DFT results

MACE-MPA-0 (machine-learned potential) run on (11-20) TiSiC2 surface [P3m1], t_film = 8.0 Å finished: surface energy = 1.84 J/m2
DFT (PBE) run on (010) Pd5PtGe3 surface [Amm2], t_film = 17.3 Å finished: work function = 4.49 eV
DFT (PBEsol) run on Hf2ZrTiO8 [P-42m], La substituting for Zr, 1 in 4 finished: substitution energy = 2.91 eV
DFT (PBEsol) run on WMoB2 [I-4m2] finished: volume = 10.2 Å³/atom